double perovskite Cs2AgAsCl6 was studied in HSE06, where its computed bandgap energy equals 2.23 eV.
trigonal BaGaBi (P-3m1) was studied in r2SCAN+rVV10, where its computed bandgap energy equals 0.00 eV.